SiO₂ film on the Si(001) substrate in model 2, Si atom (bonded to 3 O at 1.64 to 1.65 Å and 1 Si at 2.49 Å; 1.4 Å from the defect's centre; 4.1 Å into the amorphous SiO2 from the interface) at an O vacancy (charge 0; 5.2 Å into the amorphous SiO2 from the interface) in a stack by r2SCAN ΔSCF on HSE06 geometries (remark: atoms' shifts narrowly missed their lab check; one small model of the interface; the frozen core made Si's shifts 12% too large in test molecules) -> Si 2p BE shift vs. the same atom without the defect -0.70 eV